Simulation summary

Calculations on WCl5 on Si(100)(2×1) with a single NH2 and a single H on each dimer, the NH2 groups aligned on one side of the row (coverage 0.85 × 10¹⁴ cm⁻², molecular state) with r²SCAN+rVV10 (remark: the gap nearly closes, so it's sensitive to the cell and method) yield a shortest W(adsorbate)-N(surface) bond length of 2.22 Å, a closest H···Cl hydrogen-bonding contact, surface N-H as donor of 2.47 Å and a largest W-Cl bond length change upon adsorption of 0.115 Å.